Computed values

Compound, Space group, System, Method, Result
Ga4InNAs4, R3m, "neutral v_As (site 4 of 4), 40-atom cell", r2SCAN+D4, calculated HOMO-LUMO energy gap ΔEHL 0.000 eV
ZnInGeN3, P21, "neutral Zn vacancy, 36-atom cell", RS-DDH, calculated HOMO-LUMO energy gap ΔEHL 1.188 eV; total magnetic moment per cell 2 Bohr magnetons; largest local spin magnetic moment μ_spin 0.652 Bohr magnetons
β-V2O5, -, "K_V (9-fold site), 1 in 8", DD-RSH-CAM, calculated HOMO-LUMO energy gap ΔEHL 1.511 eV; total magnetic moment per cell 2 Bohr magnetons; largest local spin magnetic moment μ_spin 0.938 Bohr magnetons
Sn3TiS6Se2, P3m1, "In_Sn (site 3 of 3), 1 in 12", HSE06+D3(BJ), calculated HOMO-LUMO energy gap ΔEHL 0.000 eV
YVN2, P63/mmc, "neutral Y vacancy, 32-atom cell", r²SCAN, calculated HOMO-LUMO energy gap ΔEHL 0.000 eV
VCrP2O8F2, P-1, "neutral Va_F, 28-atom cell", r2SCAN+rVV10, calculated HOMO-LUMO energy gap ΔEHL 0.199 eV
SeS, P1, "Cl_Se (site 1 of 3), 1 in 12", evGW@r2SCAN, calculated HOMO-LUMO energy gap ΔEHL 1.516 eV
RhSbSe4, -, "P_Se (next to 1 Rh and 2 Sb) in a sheet, 1 in 24", HSE, calculated HOMO-LUMO energy gap ΔEHL 0.724 eV; total magnetic moment per cell 1 Bohr magnetons; largest local spin magnetic moment μ_spin 0.246 Bohr magnetons